DFT results

| compound | space group | functional | largest atomic moment [μB] | magnetisation [T] | lead of parallel spins over the best other order [meV per magnetic atom] |
|---|---|---|---|---|---|
| Ni2Mn3O8 | No. 31 | DFT-r2SCAN | 2.49 | 0.46 | -82 |